Calculations on Rb₃CeSc₂Se₆ in C2/m, monoclinic with r²SCAN+rVV10 yield a ΔE_hull of 18 meV atom⁻¹, a cohesive energy Ec of 4.52 eV per atom and a density of 4.57 g/cm³.